DFT results

r2SCAN meta-GGA predicts that non-crystalline Mo-Si (49 at.% Si, balance Mo) (remark: a learned potential made the glass; not converged) has a Seebeck coefficient (300 K) of 3.1 μV K⁻¹.

r2SCAN meta-GGA predicts that a-W-Y-Al (20 at.% Y and 12 at.% Al, balance W) (remark: a learned potential made the glass; the alloy has partly unmixed; not converged) has a Seebeck coefficient (300 K) of 1.9 μV K⁻¹.

r2SCAN meta-GGA predicts that a-Zr-Be-Ti-Cu-Ni (23 at.% Be, 14 at.% Ti, 12 at.% Cu and 10 at.% Ni, balance Zr) (remark: a learned potential made the glass; not converged) has a Seebeck coefficient (300 K) of 2.3 μV K⁻¹.

r2SCAN meta-GGA predicts that a-Ta-Ni-Si (12 at.% Ni and 12 at.% Si, balance Ta) (remark: a learned potential made the glass; not converged) has a Seebeck coefficient (300 K) of -0.6 μV K⁻¹.

r2SCAN meta-GGA predicts that amorphous W50Ni25P25 (remark: a learned potential made the glass; not converged) has a Seebeck coefficient (300 K) of 0.2 μV K⁻¹.

r2SCAN meta-GGA gives amorphous W56N34B10 (remark: a learned potential made the glass; not converged) a Seebeck coefficient (300 K) of -2.0 μV K⁻¹.

r2SCAN meta-GGA predicts that a-Ni-La-P (25 at.% La and 6 at.% P, balance Ni) (remark: a learned potential made the glass; not converged) has a Seebeck coefficient (300 K) of -3.2 μV K⁻¹.

r2SCAN meta-GGA predicts that a-Ti-Al-W-Ta (30 at.% Al, 25 at.% W and 6 at.% Ta, balance Ti) (remark: a learned potential made the glass; some cells are partly ordered; not converged) has a Seebeck coefficient (300 K) of 0.5 μV K⁻¹.